DFT results

[r2SCAN] beta-gallium oxide (space group C2/m, #12), nitrogen at an interstitial site (N_i), spin magnetic moments of 1 and 0 μB in charge states 0 and -1, respectively, metastable in charge state -1 (remark: a lower electronic state was found; the host also self-traps holes; such energies were too low in their lab check): vertical luminescence energy for valence-band hole capture, initial defect charge -1 = 1.63 eV
[harmonic transition-state theory on optB88-vdW//rev-vdW-DF2] surface reaction BN(ads) → B(ads) + N(ads) on Al-terminated Al3Ti(110) (remark: the same calculation in rev-vdW-DF2 missed its lab check on barriers): log10(kf/s⁻¹) at 200 °C = 0.7, log10(kf/s⁻¹) at 300 °C = 2.8, log10(kf/s⁻¹) at 400 °C = 4.2
[PBE0-D3(BJ)//ωB97X-D3(BJ)] gas-phase dissociation Ru(iPrCp)2 → Ru(iPrCp) + iPrCp (remark: not checked against measurements): D_0 = 5.91 eV
[transition-state theory on r²SCAN+rVV10] bare Cu(111) surface, reaction [C4H9S]* + MoO2Cl2 → Cl* + [C4H9S]MoO2Cl at a full inhibitor layer of butanethiol (bound by BuSH → C4H9S* + ½ H2; 6.1 per nm²), supercell area 1.48 nm², p_gas = 10 Pa (remark: not checked against measurements; a lower path may exist; from a constrained structure, not a true saddle; with estimated vibrations): log10 of the net rate per site in s⁻¹ at 250 °C, for this reaction in the absence of competing ones = -14.1, log10 of the net rate per site in s⁻¹ at 400 °C, for this reaction in the absence of competing ones = -11.1, log10 of the net rate per site in s⁻¹ at 550 °C, for this reaction in the absence of competing ones = -9.1
[scalar-relativistic r²SCAN] an isolated pair of neutral H and Hf atoms, lowest electronic state found, relative to the separate atoms (remark: not checked against measurements): interatomic potential at 0.07 Å = 7912.7 eV, interatomic potential at 0.1 Å = 4514.0 eV, interatomic potential at 0.125 Å = 3098.9 eV, interatomic potential at 0.15 Å = 2229.7 eV, interatomic potential at 0.2 Å = 1247.2 eV, interatomic potential at 0.25 Å = 754.0 eV
[r²SCAN+rVV10] wurtzite-phase Ga0.67Sc0.33N (0001) layer between two grounded N-terminated TaN (111) contacts, 8-cation-plane alloy slab with ordered zigzag chains of the minor cation, TaN in the NaCl structure epitaxially strained to the slab, atomically abrupt contacts, no domain walls (remark: not checked against measurements; the electrode is strained by up to 6.5%; an electrode reconstructed): polarization along the film normal for the mid-film geometry at zero electric field, with respect to the layered hexagonal structure = 114.7 μC/cm2, electric displacement field at the center of the film = 113.7 μC/cm2, out-of-plane strain εzz in the middle of the film (vs. bulk at the same in-plane lattice constants) = 0.2 %
[CCSD(T)//ωB97X-D3(BJ)] gas-phase dissociation GaCpMe → GaMe + Cp (remark: not checked against measurements): D_0 = 1.24 eV
[HSE06] peroxide state of self-trapped holes (charge +2) in amorphous In-Ga oxide with cation ratio In:Ga = 1:1, on atoms within a few Å of an O site at the VBM, initially bonded to Ga (1.85 Å), In (2.06 Å) and In (2.16 Å) (remark: a learned potential made the glass; not checked against measurements, and a related check on crystals missed; one site in one model): transition level ε(0/2+) measured down from the CBM = 1.66 eV, transition level ε(0/2+) measured from the VBM = 1.11 eV
[r2SCAN] an O vacancy in a stack of amorphous Al2O3 between Mo(110) electrodes, 5.7 Å from the electrode's outer plane at interface 2, in the amorphous Al2O3, at a site bonded to 2 Al, 8.9×10¹³ per cm² (remark: one site in one model; includes a wider rearrangement of the stack; not checked against measurements): defect formation energy, EF set by the metal electrode, μ from the total energy of the O2 molecule = 5.88 eV, reaction energy for O scavenging from this site by the electrode, interstitial incorporation in its interior (negative = exothermic) = 5.12 eV, energy change on moving this site's O atom to the closer interface (negative if energetically favorable) = 1.98 eV
[harmonic transition-state theory on optB88-vdW//rev-vdW-DF2] Al(CH3CH(CH2)CH3)3* + ScCl3* → Al(CH3CH(CH2)CH3)3Cl* + ScCl2* on the Al/Sc-terminated Al3Sc(111) surface (remark: the same calculation in rev-vdW-DF2 missed its lab check on barriers; only an estimate, as no saddle converged): log10 of the forward rate constant in s⁻¹ at 200 °C, per site at unit coverages = 0.8, log10 of the forward rate constant in s⁻¹ at 300 °C, per site at unit coverages = 2.8, log10 of the forward rate constant in s⁻¹ at 400 °C, per site at unit coverages = 4.2, log10 of the reverse rate constant in s⁻¹ at 300 °C, per site at unit coverages = 11.6
[HSE06 on r²SCAN geometries] amorphous Ga-Zn oxide (Ga:Zn = 5:1), O atom (bonded to 2 Ga and 2 Zn at 1.87 to 2.47 Å), defect-free, quenched sample 1 (remark: such values missed their lab check; a learned potential made the glass): nuclear quadrupole coupling constant C_Q of ¹⁷O = -4.78 MHz
[optB88-vdW//rev-vdW-DF2] SiH2N(CH3)2 adsorbed on the (010) surface of NiSi with mixed Ni/Si termination (lattice parameters b < a < c) (remark: the same calculation in rev-vdW-DF2 missed its lab check): E_f (vs. CH4(g), NH3(g), SiH4(g), H2(g)) = -0.26 eV